Calculated properties

1. YRh2Sn in Fm-3m: r2SCAN Rh atomic magnetic moment μ(Rh) 0.38 μ_B, Sn atomic magnetic moment μ(Sn) 0.03 μ_B
2. orthorhombic Ba₆MgSi₂ in Immm: r2SCAN normalized volume derivative of the magnetic moment, (V/M)(dM/dV) 0.37, K 13.9 GPa
3. orthorhombic CsFe(HPO₄)F₂ in C222₁: r²SCAN+U shifted to the HSE06 gap index of refraction along a at a wavelength of 589 nm 1.64, refractive index nb at 589 nm 1.62, refractive index at 589 nm for light polarized along c 1.65
4. Sc5IrIn4 in P4/mmm: r2SCAN normalized volume derivative of the magnetic moment, (V/M)(dM/dV) 0.73, K 81.7 GPa
5. monoclinic C₁₅H₁₈O₃S in P2₁: r²SCAN+rVV10 volume per atom 9 A^3/atom
6. triclinic V₄W₂Al₃ in P1̄: r2SCAN average Bader charge of V 0.34 e, average Bader charge of W -1.18 e, average Bader charge of Al 0.33 e
7. monoclinic Y₆Au₂TeSe₃ in C2/m: r²SCAN+rVV10 ρλ product along the least favorable axis 41.4 ×10⁻¹⁶ Ω m²
8. tetragonal Li₂ZnSiTe₄ in I4̄: r²SCAN+rVV10 calculated E_gap 1.9 eV
9. orthorhombic ScIrAl₂ in Cmcm: r2SCAN hyperbolic window width 0.00 eV, mean interband ε″ (800–2500 nm) 32
10. Cs2SrGeBr6 in Fm-3m: r²SCAN+rVV10 number of electrons in occupied 5p states per Cs atom 6.0, cesium 5p band centre (filled states only, valence band top at zero) -7.50 eV, number of electrons in occupied 4s states per Ge atom 2.0, germanium 4s band centre (filled states only, valence band top at zero) -5.76 eV, number of electrons in occupied 4p states per Ge atom 1.6, number of electrons in occupied 4p states per Br atom 5.6
11. monoclinic La₂AlGe₂ in C2/m: r2SCAN average Bader volume of La 24.5 Å^3, average Bader volume of Al 15.2 Å^3, average Bader volume of Ge 31.5 Å^3
12. monoclinic SrZrV₂O₈ in C2/m: r2SCAN me* (DOS) 1.5 mₑ, effective density of states in the conduction band at 300 K 4.5e+19 cm^-3, gap to the next-higher conduction band 0.38 eV, effective mass of holes 2.4 mₑ, mdh* 3.1 mₑ, effective DOS Nv (T = 300 K) 1.4e+20 cm^-3
13. Ba4Nb4O11 in Cmmm: r2SCAN volume per atom 15 A^3/atom
14. trigonal CsKUF₆ in P312: r²SCAN+U shifted to the HSE06 gap n∞ 1.41, high-frequency dielectric constant ε∞ 1.97, n(589 nm) 1.41, long-wavelength birefringence 0.016, refractive-index anisotropy at 589 nm 0.017, Abbe coefficient 71
15. tetragonal CaY₂SnN in P4/mmm: r2SCAN Vzz at the Ca nucleus -6.30 ×10²¹ V/m², ηQ(Ca) 0.00, Ca NQCC (absolute value) 6.21 MHz, highest pure quadrupole resonance frequency of calcium 1.33 MHz, Vzz at the Y nucleus -18.7 ×10²¹ V/m², ηQ(Y) 0.17
16. rhombohedral Sc₄Pd₂PtAg in R3̄m: r2SCAN average Bader volume of Sc 10.9 Å^3, average Bader volume of Pd 25.1 Å^3, average Bader volume of Pt 28.0 Å^3, average Bader volume of Ag 24.5 Å^3
17. trigonal RbSmCdCl₆ in P3̄1c: r²SCAN+rVV10 shifted to the HSE06 gap refractive index at 589 nm (E ⊥ c) 1.71, refractive index at 589 nm for light polarized along c 1.69
18. triclinic C₉H₁₄Br₂O₂ in P1̄: r²SCAN+rVV10 number of electrons in occupied 2p states per C atom 2.8, carbon 2p band centre (filled states only, valence band top at zero) -4.53 eV, number of electrons in occupied 1s states per H atom 0.7, hydrogen 1s band centre (filled states only, valence band top at zero) -4.74 eV, number of electrons in occupied 2p states per O atom 4.5, oxygen 2p band centre (filled states only, valence band top at zero) -3.27 eV
19. tetragonal La₂Sc₂Si₂C in I4/mmm: r2SCAN average Bader charge of La 1.48 e, average Bader charge of Sc 1.61 e, average Bader charge of Si -2.04 e, average Bader charge of C -2.11 e
20. Cu4P in I-42m: r2SCAN volume-normalized absorption cross section of a small nanosphere in water (400–700 nm) 12 μm²/μm³, volume-normalized absorption cross section of a small nanosphere in water (700–1350 nm) 4.8 μm²/μm³
21. monoclinic niobium diantimonide in C2/m: r2SCAN Im ε_inter at ħω = 0.5 eV 24, Im ε_inter at ħω = 0.75 eV 19, Im ε_inter at ħω = 1 eV 16, Im ε_inter at ħω = 1.25 eV 15, Im ε_inter at ħω = 1.5 eV 16, Im ε_inter at ħω = 2 eV 19
22. tetragonal CaIrGe₂Si in I4mm: r2SCAN Re εr at 633 nm wavelength -10, imaginary part of the dielectric function at 633 nm 17
23. tetragonal Rb₂In₃ in I4/mmm: r²SCAN+SOC valence-band spin-splitting energy 0.00 meV, valence-band spin-splitting constant 0.00 eV Å, conduction-band spin splitting Δc 0.00 meV, spin-splitting coefficient αCB 0.00 eV Å
24. triclinic Sc₃CrMn₈ in P1: r2SCAN number of electrons in occupied 3d states per Sc atom 2.0, centre of gravity of the occupied Sc 3d states with respect to the Fermi energy -1.55 eV, number of electrons in occupied 3d states per Cr atom 5.0, centre of gravity of the occupied Cr 3d states with respect to the Fermi energy -1.90 eV, number of electrons in occupied 3d states per Mn atom 5.6, centre of gravity of the occupied Mn 3d states with respect to the Fermi energy -3.18 eV